Computed values

Crystal; System; Theory; Longest Rh-C bond length within the adsorbate [Å]
Rh(acac)(cod) adsorbed on Rh(111) precovered with 10.2 H per nm²; 1.57 nm² cell, acac: acetylacetonate, cod: 1,5-cyclooctadiene; rev-vdW-DF2; 2.16